Calculated properties

Within r²SCAN, hafnium nitride (HfN) in P6_3/mmc, hexagonal is found to have a shear modulus of 170 GPa and a Young's modulus of 424 GPa. In experiments on HfN (Fm-3m), the shear modulus is 141 GPa (isotropic average) and the Young's modulus is 420 GPa (ceramic, 298 K, 5% porosity). Within r²SCAN, LiSr6Al6SbO18 in R-3 is found to have a shear modulus of 33 GPa and a Young's modulus of 86 GPa. Within GGA-PBEsol, MoRe3O8 in P2 is found to have a shear modulus of 160 GPa and a Young's modulus of 406 GPa. Within r²SCAN, As2Si5 in Cmcm, orthorhombic is found to have a shear modulus of 42 GPa and a Young's modulus of 101 GPa. Within r²SCAN, GePS in Pnma is found to have a shear modulus of 18 GPa and a Young's modulus of 44 GPa. Within r2SCAN+D4, C2Hf2Sc in P-3m1, trigonal is found to have a shear modulus of 82.8 GPa and a Young's modulus of 208 GPa. BiSc5Se4 in Immm was studied in r²SCAN, where its shear modulus equals 43 GPa and its Young's modulus equals 109 GPa. LiAgCdSnSe4 in Pc was studied in r²SCAN, where its shear modulus equals 13 GPa and its Young's modulus equals 35 GPa. Within r²SCAN, Ba6HNSn2 in Fm-3m, cubic is found to have a shear modulus of 23 GPa and a Young's modulus of 55 GPa. Within r2SCAN+rVV10, Pd6TeS8 in Fm-3m is found to have a shear modulus of 23 GPa and a Young's modulus of 64 GPa. Within r²SCAN, AlLiN8Si3W2 in Cm, monoclinic is found to have a shear modulus of 91 GPa and a Young's modulus of 228 GPa. As4Ga2SnZn in I-42m, tetragonal was studied in r2SCAN+rVV10, where its shear modulus equals 41 GPa and its Young's modulus equals 103 GPa. Within r²SCAN, ordered In0.5Ga0.5Se in R3m, rhombohedral is found to have a shear modulus of 13 GPa and a Young's modulus of 32 GPa. CdRh2S4 in Fd-3m, cubic was studied in r²SCAN, where its shear modulus equals 38 GPa and its Young's modulus equals 103 GPa. Ca2MgSrTe4 in R-3m, rhombohedral was studied in r²SCAN, where its shear modulus equals 24 GPa and its Young's modulus equals 61 GPa. Cu2Nd14P6S7 in Pmmm, orthorhombic was studied in r²SCAN, where its shear modulus equals 51 GPa and its Young's modulus equals 129 GPa. F6MoTl3 in P2_1/c, monoclinic was studied in r2SCAN+U, where its shear modulus equals 7 GPa and its Young's modulus equals 20 GPa. Within r²SCAN, Sc3SeS2 in Fddd is found to have a shear modulus of 55 GPa and a Young's modulus of 140 GPa. Within r²SCAN, K3N3W in Cmcm, orthorhombic is found to have a shear modulus of 28 GPa and a Young's modulus of 72 GPa. Within r²SCAN, Cr2AlGe3 in C2 is found to have a shear modulus of 70 GPa and a Young's modulus of 160 GPa. Mg3Ta6O11 in P-3m1 was studied in r²SCAN, where its shear modulus equals 101 GPa and its Young's modulus equals 260 GPa. Within r²SCAN, Co4LuY in P-3m1, trigonal (no spin) is found to have a shear modulus of 59.3 GPa and a Young's modulus of 157 GPa. Within r2SCAN+rVV10, ordered BiSbTe0.5Se2.5S in Cm, monoclinic is found to have a shear modulus of 13 GPa and a Young's modulus of 34 GPa. lithium cyanamide (Li2CN2) in I4/mmm, tetragonal was studied in r²SCAN, where its shear modulus equals 16 GPa and its Young's modulus equals 42 GPa.